Calculated properties

formula & theory & remark & closest Cu separation at the energetically most favourable adsorption site [angstrom] & perpendicular height over the clean surface's highest atom, in the most favorable site [angstrom] & net Bader charge at the lowest-energy adsorption site [e] & abs(m$_{s}$) of the adatom from Hirshfeld partitioning, lowest-energy adsorption site [Bohr magnetons] \\
\hline
single Co adatom on Cu(111) with Pd in a quarter of its top layer & r2SCAN+rVV10 & the added element's arrangement is assumed & 2.34 & 1.73 & 0.25 & 2.16 \\